DFT results

r2SCAN, from the elastic constants gives RhAsS in Pmn2_1, #31 a longitudinal sound velocity vl (polycrystalline average) of 6.23 km s⁻¹, a polycrystalline shear wave velocity vs of 3.57 km s⁻¹ and a θD from the elastic constants Cij of 456 K. r2SCAN, from the elastic constants predicts that PdPb in P6_3/mmc, #194 has a longitudinal sound velocity vl (polycrystalline average) of 3.24 km s⁻¹, a polycrystalline shear wave velocity vs of 1.41 km s⁻¹ and a θD from the elastic constants Cij of 164 K. r2SCAN+rVV10, from the elastic constants predicts that vanadium(V) oxide in C2/m, #12 has a longitudinal sound velocity vl (polycrystalline average) of 5.34 km s⁻¹, a polycrystalline shear wave velocity vs of 2.94 km s⁻¹ and a θD from the elastic constants Cij of 369 K. r2SCAN+rVV10, from the elastic constants predicts that Tl2Cu2HfTe4 in C222, #21 has a longitudinal sound velocity vl (polycrystalline average) of 2.57 km s⁻¹, a polycrystalline shear wave velocity vs of 1.33 km s⁻¹ and a θD from the elastic constants Cij of 143 K.